| formula | symmetry | method | remark | formation energy [eV per atom] |
|---|---|---|---|---|
| CoHfNbSi2 | C2/m | MACE-MPA-0 (machine-learned potential) | - | -0.8 |
| As3P2SbY6 | C2/m | WC | doubtful: it includes the strain energy of another functional's geometry | -1.6 |
| Al2IrRh | Fm-3m | r2SCAN+SOC | - | -1.1 |
| OSc6Sn2 | Fm-3m | DFT-LDA | doubtful: it includes the strain energy of another functional's geometry | -1.2 |
| Cl2I2Zr | C2/c | rev-vdW-DF2 | - | -1.6 |
| CaTlTeI | R3m | r2SCAN+rVV10 | - | -1.4 |
| CaTe3Y2 | P-3m1 | r2SCAN meta-GGA | - | -1.7 |
| Al5Cu2NiRu6 | P4mm | DFT (PBEsol) | - | -0.3 |
| double perovskite CaF6He2Zr | - | DFT (PBEsol) | - | -3.1 |
| C5Ta4V5W | P3m1 | vdW-DF3-opt2 | - | -0.5 |
| Ga2MnRh2Ru | Cm | r2SCAN meta-GGA | - | -0.6 |
| AsGa3NSb | Imm2 | r2SCAN meta-GGA | - | -0.1 |
| Co2Mo | P63/mmc | MACE-MPA-0 (machine-learned potential) | - | 0.0 |
| AlCu8Ga3Y2 | P-4m2 | DFT-LDA | doubtful: it includes the strain energy of another functional's geometry | -0.3 |
| Ge2BiSb3Se8 | Pm | rev-vdW-DF2 | - | -0.3 |
| GePb5Se6 | P-62m | r2SCAN meta-GGA | - | -0.5 |
| B2C2FeMn3 | Pm | HSE06 hybrid DFT | - | 0.1 |
| AgAlCd2Se4 | I-42m | DFT (PBEsol) | - | -0.6 |
| Bi2GeS4 | R-3m | HSE06 hybrid DFT | doubtful: it includes the strain energy of another functional's geometry | -0.3 |
| Pb5Se4Te | I4/mmm | r2SCAN meta-GGA | - | -0.6 |
| As4BiPbPd14 | Cmmm | r2SCAN meta-GGA | - | -0.4 |
| Be3SSe2 | C2/m | rev-vdW-DF2 | - | -0.9 |
| Ga6Ni5 | Immm | r2SCAN meta-GGA | - | -0.4 |
| Cs2CdAsH | P21/m | optB88-vdW | doubtful: it includes the strain energy of another functional's geometry | -0.5 |
| Br2Fr5I3 | C2/m | HSE06 hybrid DFT | - | -1.8 |
| BiZr8 | I4/mmm | HSE06 hybrid DFT | doubtful: it includes the strain energy of another functional's geometry | -0.1 |
| BiO5RbSr2 | Immm | MS-PBEl | doubtful: it includes the strain energy of another functional's geometry | -1.9 |
| Ag2CuSe4Sn | I-4 | r2SCAN meta-GGA | - | -0.3 |
| AlBa4Ca8Pb3 | Cm | DFT (PBEsol) | - | -0.3 |
| Hf3Zr5C2N2 | C2 | r2SCAN meta-GGA | - | -1.1 |
| IrPd2Sn4 | R-3m | DFT (PBEsol) | - | -0.4 |
| AgNbNi4 | F-43m | r2SCAN meta-GGA | - | -0.1 |